First-principles data

We ran HISS on CrB-type NiB and found that its lowest optical phonon at the zone centre (negative if imaginary) is 205.4 cm⁻¹. When SiC (space group P3m1) (+1.5% biaxial strain in the (11-20) plane) is calculated with GFN1-xTB (tight binding), the lowest optical phonon at the zone centre (negative if imaginary) is 145.2 cm⁻¹. When Hf₂ZrTi₃N₆ (space group #12) is calculated with PBEsol, the lowest optical phonon at the zone centre (negative if imaginary) is 101.0 cm⁻¹. We ran optB88-vdW on ZrZnAl2 (space group P4/mmm) (on the lattice of ZrAuAl2) and found that its lowest optical phonon at the zone centre (negative if imaginary) is 124.4 cm⁻¹. We ran PBEsol on Cu2SnS3 (space group Cc) (-0.5% uniaxial strain along [001]) and found that its lowest optical phonon at the zone centre (negative if imaginary) is 54.53 cm⁻¹. When SrNiRuGe2 (space group I-4m2) (+3% biaxial strain in the (001) plane) is calculated with MACE-MPA-0 (machine-learned potential), the lowest optical phonon at the zone centre (negative if imaginary) is 101.7 cm⁻¹. When Tl₃NbO₄ (space group #44) is calculated with r2SCAN, the lowest optical phonon at the zone centre (negative if imaginary) is 20.10 cm⁻¹, the mean electronic relative permittivity is 4.750 and the long-wavelength refractive index (mean over directions) is 2.179. When Ca₂RhAgGa (space group #44) is calculated with r2SCAN, the lowest optical phonon at the zone centre (negative if imaginary) is 86.84 cm⁻¹.